Calculated properties

Task: estimate the r²SCAN result for a (101̄1) slab of D019 WCo₃ [P6₃/mmc].
Answer: work function 4.67 eV

Q: What does r²SCAN+rVV10 give for Th₄Ge₃Bi [Cmcm]?
A: The ρ is 10.20 g/cm^3, the E_compound − E_competing phases is 135 meV per atom, the E_coh per atom is 5.79 eV per atom and the D(EF) is 0.48 per eV per atom.

Task: estimate the r²SCAN result for a (100) slab of Sr₄RhSn₂O₁₀ [P2₁/c] (remark: on (100), O next to Sr, H to O).
Answer: r2SCAN dissociative adsorption energy of H₂O (adjacent fragments) -1.16 eV

Q: What does r²SCAN+rVV10 give for Nb₂CSe₂ [P3̄m1]?
A: The ΔEf is -0.92 eV per atom.

Q: What does r²SCAN give for interstitial H in CrTi₅N₆ [C2/m]?
A: The Eb of one added H atom is -2.43 eV, the relaxation volume of one H interstitial is 3.9 Å³ and the ΔM_tot of the cell on adding one H atom is 0.11 μ_B.

Task: estimate the r²SCAN result for a (112̄2) slab of Sc₃Hf₂Si₃ [P6₃/mcm].
Answer: surface formation energy 1.67 J m-2

Task: estimate the HSE06 result for In3BO6 [Pnma].
Answer: volume 11.6 Å^3/atom

Task: estimate the r²SCAN+rVV10 result for PuO₂(SO₄) (plutonyl(VI) sulfate) [P2₁/c].
Answer: ΔEf -2.12 eV per atom

Task: estimate the r²SCAN result for LiMgAl₄V₆O₁₆ [R3̄m].
Answer: calculated bandgap 0.00 eV

Task: estimate the r²SCAN result for B₃CN₃ [Cc].
Answer: ΔEf -1.14 eV per atom

Task: estimate the GGA-PBEsol result for Cs₂NiAl₄Si₂ [I4/mmm].
Answer: volume 23.6 Å^3/atom

Q: What does r²SCAN give for Ti3Ru2Pb2 [I4/mmm] (remark: the magnetic order is undecided)?
A: The maximum local magnetic moment is 0.47 μ_B, the saturation magnetization is 0.12 T, the magnitude of the spin polarisation P at the Fermi energy is 6 % and the energy of the lowest non-ferromagnetic order relative to the ferromagnetic state is 1 meV per magnetic atom.